First-principles data

When YNiSi3 in Cmmm is calculated with revPBE+D3, the formation enthalpy is -0.81 eV/atom.